Computed values

HSE run on MoAu (Pmmn, no. 59), fixed TaAu cell (remark: doubtful) finished: Fermi-surface average of v_F = 4.567 10⁵ m/s
r2SCAN-L run on PdSnBi2 (Cmmm, no. 65), fixed PdSnSb2 cell (remark: doubtful) finished: Fermi-surface average of v_F = 8.409 10⁵ m/s
vdW-DF3-opt1 run on ordered Ba0.75Ca0.25 (P-6m2, no. 187) (remark: doubtful) finished: Fermi-surface average of v_F = 1.995 10⁵ m/s
HSE run on Sc3Zr (Pm-3m, no. 221) (remark: doubtful) finished: Fermi-surface average of v_F = 2.127 10⁵ m/s
HISS run on Ru2SiP (P4/mmm) (remark: doubtful) finished: Fermi-surface average of v_F = 7.094 10⁵ m/s
optPBE-vdW run on TiRuNiZn (Pmmm, no. 47), fixed ScRuNiZn cell finished: Fermi-surface average of v_F = 3.229 10⁵ m/s, largest single-site spin moment (m_max) = 0.000 Bohr magnetons
HSE run on AlSb (P63/mmc, no. 194) finished: Fermi-surface average of v_F = 9.767 10⁵ m/s
MS2 run on AlZn3 (R-3m, no. 166), (0001)-plane biaxial strain: -1.5% (remark: doubtful) finished: Fermi-surface average of v_F = 13.70 10⁵ m/s